| formula | space group | system | method | result | experiment |
|---|---|---|---|---|---|
| Ga2AlAs2Sb | Imm2 | -1.5% uniaxial strain along [100] | DFT (r2SCAN) | unit-cell parameter a 4.066 Å; lattice parameter b 4.133 Å; c 17.60 Å; calculated density 4.920 g cm⁻³; average nearest-neighbor distance ⟨dNN⟩ 2.492 Å; smallest first-neighbour distance of gallium 2.468 Å | - |
| ordered InAs0.125P0.125Sb0.75 | Imm2 | +0.75% uniaxial strain along [100] | DFT (r2SCAN) | unit-cell parameter a 9.142 Å; lattice parameter b 9.087 Å; c 12.80 Å; calculated density 5.482 g cm⁻³; average nearest-neighbor distance ⟨dNN⟩ 2.724 Å; smallest first-neighbour distance of antimony 2.789 Å | - |
| Ta3MoSe8 | Immm | at 20 GPa | DFT (PBEsol) | unit-cell parameter a 6.345 Å; lattice parameter b 8.524 Å; c 8.542 Å; calculated density 9.133 g cm⁻³; average nearest-neighbor distance ⟨dNN⟩ 2.416 Å; avg. NN distance at the Se site (3 neighbors) 2.429 Å | - |
| SrZrO3 (strontium zirconate) | Cmcm | - | DFT (PBEsol) | unit-cell parameter a 8.140 Å; lattice parameter b 8.238 Å; c 8.204 Å; calculated density 5.477 g cm⁻³; average nearest-neighbor distance ⟨dNN⟩ 2.186 Å; smallest first-neighbour distance of strontium 2.489 Å | SrZrO3 (Pnma): density = 5.48 g/cm³ |
| YNbO4 (yttrium niobate) | I-4m2 | at 4 GPa | DFT (PBEsol) | unit-cell parameter a 3.971 Å; c 10.80 Å; calculated density 4.794 g cm⁻³; average nearest-neighbor distance ⟨dNN⟩ 1.995 Å; smallest first-neighbour distance of yttrium 2.123 Å; maximum first-shell Y–neighbour separation r_max 2.123 Å | YNbO4 (β-fergusonite, C2/c) at ambient pressure: density = 5.57 g/cm³ (calculated from cell) |
| rock-salt ZrC | Fm-3m | - | DFT (PBEsol) | unit-cell parameter a 4.669 Å; calculated density 6.737 g cm⁻³; average nearest-neighbor distance ⟨dNN⟩ 2.334 Å | a = 4.698 Å (face-centred cubic), density = 6.56 g/cm³ (fcc) |
| Ti4AlGeC2 | P-6m2 | - | DFT (LDA) | unit-cell parameter a 3.025 Å; c 13.12 Å; calculated density 5.031 g cm⁻³; average nearest-neighbor distance ⟨dNN⟩ 2.253 Å | - |
| ordered Hf0.25Ti0.75Si | P21/m | -1.5% uniaxial strain along [100] | DFT (r2SCAN) | unit-cell parameter a 4.983 Å; lattice parameter b 3.678 Å; c 13.28 Å; calculated density 5.928 g cm⁻³; average nearest-neighbor distance ⟨dNN⟩ 2.491 Å; smallest first-neighbour distance of titanium 2.558 Å | - |